Simulation summary

Within PET-OMAD-S (machine-learned potential), monoclinic AlAsS2 (#13) is found to have an enthalpy of formation of -0.57 eV/atom.
hexagonal Sn2Ag6Cu (#189) was studied in r²SCAN, where its average volume per atom equals 18.5 Å³/atom.
Within HSE06, NbAg2 (P6/mmm) (+3.38% shear strain between [0001] and [1-100]) is found to have a density of states within about 0.2 eV of the Fermi energy of 0.209 states/eV per atom, a mean Fermi velocity ⟨vF⟩ of 6.465 10⁵ m/s, a strain energy of 2.525 meV per atom and a shearing stress of 1.350 GPa.
Within HSE06, Ba3ScAlO6 (Cmmm) is found to have an energy per atom referenced to the Cmcm atomic arrangement of 2.639 meV per atom.
tetragonal W2PbSrS8 (#82) was studied in PBEsol (remark: doubtful), where its me* equals 1.54 mₑ.
tetragonal Pt12CuMnTa2 (#139) ((001) plane strained biaxially by +0.5%) was studied in PBEsol, where its perpendicular strain ε⊥ along the (001) normal equals -0.595 %.
Within MACE-MPA-0 (machine-learned potential), MgIn2SiO6 (R-3) is found to have an enthalpy of formation of -2.21 eV/atom.
rhombohedral Ti5Sc3N8 (#166) (under uniaxial strain of -1% in the [1-100] direction) was studied in PBEsol, where its average volume per atom equals 9.8 Å³/atom.
Within PBEsol, orthorhombic Li12As2BiP (#44) (under uniaxial strain of -1.2% in the [010] direction) is found to have a strain energy of 0.704 meV per atom and a uniaxial stress (tension positive) of -1.111 GPa.
WMo3S6Se2 (Imm2) (at 1 GPa) was studied in optB88-vdW, where its directionally averaged hole effective mass (harmonic mean) equals 0.748 mₑ.
Within EAM (force field), CoPt2Pd2 (I4/mmm) is found to have an average volume per atom of 14.0 Å³/atom.
Within PBEsol+SOC, tetragonal Cd2Mn (#123) (at the lattice parameters of MnAl2) is found to have a density of states within about 0.2 eV of the Fermi energy of 0.848 states/eV per atom, a highest spin magnetic moment among all atomic sites of 2.260 Bohr magnetons and a maximum magnitude of the site-projected orbital moment of 0.008 Bohr magnetons.